Calculated properties

## monoclinic ZrO2 [P21/c, #14], strontium-carbon pair (Sr_Zr–C_O), charge -1, spin 1/2, on the O site with 3 Zr at a mean 2.09 Å, about C1 symmetry, nucleus: Zr with 7 O at 2.05 to 2.27 Å, 3.13 Å from the atom with the most spin
PBEsol on HSE06 geometries results
remark: the sign means little, as η is near 1
quadrupole interaction constant eQV_zz/h for zirconium-91: -24.1 MHz

## ordered Hf0.5Zr0.5O2 [Pc, #7], tungsten-scandium pair (W_Hf–Sc_Hf), polar orthorhombic phase, Hf and Zr in alternate (001) planes, charge 0, spin 1/2, about C1 symmetry, nucleus: Zr with 7 O at 2.03 to 2.25 Å, 3.47 Å from the atom with the most spin
r2SCAN on HSE06 geometries results
remark: not checked against measurements
quadrupole interaction constant eQV_zz/h for zirconium-91: 21.6 MHz